First-principles data

According to RPBE//rev-vdW-DF2, the surface reaction Rh(CF3C(O)CC(CF3)O)_ads → Rh_ads + CF3C(O)CC(CF3)O_ads on Rh(211) (remark: this method puts whole depositions too far uphill) has a reaction energy (each species adsorbed separately) of 1.01 eV. At the optB88-vdW//r2SCAN+rVV10 level, the reaction Ru(tmm)(CO)3 → C7H5O3Ru* + H* (by C-H scission; Ru(tmm)(CO)3 = tricarbonyl(trimethylenemethane)ruthenium) at a full inhibitor layer of butanethiol (bound by BuSH → C4H9S* + ½ H2; 5.9 per nm²), less one molecule per cell, on Mo(110) (clean surface) (cell footprint 1.54 nm²) (remark: not checked against measurements) shows a reaction energy (from the separated reactants to the adsorbed products) of -0.04 eV. According to rev-vdW-DF2//r2SCAN+rVV10, the reaction [C2H3O2]* + MoCl5 → Cl* + [C2H3O2]MoCl4 at a full inhibitor layer of acetic acid (bound by AcOH + OH* → C2H3O2* + H2O; 3.4 per nm²), less one molecule per cell, on OH-terminated amorphous SiO2 (4.1 OH nm⁻²) (cell footprint 1.45 nm²) (remark: not checked against measurements; one patch of a glass that a learned potential made; the slab has a lower form) has a reaction energy (from the separated reactants to the adsorbed products) of -0.74 eV and a reaction energy (from the separated reactants to the separated products) of -0.05 eV. According to r2SCAN+rVV10//rev-vdW-DF2, the detachment of trimethylenemethane from Ru(tmm)(CO) to form Ru(CO) on Ru(10-11) (reactant and both products adsorbed) (tmm: trimethylenemethane) (remark: this method puts whole depositions too far uphill) has a reaction energy (each species adsorbed separately) of -0.14 eV. According to RPBE//rev-vdW-DF2, the surface reaction Al(C2H5)F_ads → AlF_ads + C2H5_ads at the Al/Rh-terminated (110) surface of RhAl (remark: this method puts whole depositions too far uphill) has a reaction energy (each species adsorbed separately) of 0.28 eV. At the RPBE//rev-vdW-DF2 level, scission of SiClF3* into SiF3* and Cl* on the (011) face of IrSi terminated by Si (axes b < a < c) (remark: not checked against measurements) shows a reaction energy (each species adsorbed separately) of -1.20 eV. According to ωB97M-V//r2SCAN+rVV10, the reaction C6H6N* + H2 → aniline + H* at a full inhibitor layer of aniline (bound by aniline + OH* → C6H6N* + H2O; 4.2 per nm²) on OH-terminated amorphous HfO2 (6.7 OH nm⁻²) (cell footprint 1.19 nm²) (remark: r2SCAN+rVV10 missed its lab check on layers' densities and losses; one patch of a glass that a learned potential made) has a reaction energy (from the separated reactants to the adsorbed products) of 0.76 eV, a reaction energy (from the separated reactants to the separated products) of 1.56 eV and a desorption energy of the gaseous product of 0.81 eV. According to optB88-vdW//r2SCAN+rVV10, the reaction [CH3S]* + Ru(tmm)(CO)3 → [CH3S]Ru(tmm)(CO)2* + CO (Ru(tmm)(CO)3 = tricarbonyl(trimethylenemethane)ruthenium) at a full inhibitor layer of methanethiol (bound by MeSH → CH3S* + ½ H2; 6.2 per nm²), less one molecule per cell, on pristine (100) surface of TiN (cell footprint 1.78 nm²) (remark: not checked against measurements) has a reaction energy (from the separated reactants to the adsorbed products) of 1.20 eV and a reaction energy (from the separated reactants to the separated products) of 1.10 eV. According to RPBE//rev-vdW-DF2, the reaction Ru(chd)* → Ru* + chd* on Ru/Si-terminated CsCl-type RuSi(110) (chd: 1,3-cyclohexadiene) (remark: this method puts whole depositions too far uphill) has a reaction energy (each species adsorbed separately) of 1.47 eV. At the r2SCAN+rVV10 level, the reaction Si-H* + Si2H6 → Si-SiH2(SiH3)* + H2 on Si0.5Ge0.5(100)(2×1) at 1 ML H coverage (one H on each dimer atom) (cell footprint 1.22 nm²) (remark: not checked against measurements; one random arrangement of the alloy; other bonds change too) shows a reaction energy (from the separated reactants to the adsorbed products) of -0.33 eV, a reaction energy (from the separated reactants to the separated products) of -0.32 eV and a desorption energy of the gaseous product of 0.01 eV. At the RPBE//rev-vdW-DF2 level, the reaction IrF* → Ir* + F* on Ir(211) precovered with 7.3 CO per nm² (1.09 nm² cell) (remark: this method puts whole depositions too far uphill; the layer rearranges into a higher form than its reference, and a lower one may exist; the layer rearranges into a lower form than its reference; the layer has a lower arrangement that the search missed) shows a reaction energy (each species adsorbed separately) of 0.65 eV. According to rev-vdW-DF2, the surface reaction AlH(CH2CHCH2)_ads → Al(CH2CHCH2)_ads + H_ads on NiAl(110), Al/Ni termination (remark: this method puts whole depositions too far uphill) has a reaction energy (each species adsorbed separately) of -0.12 eV.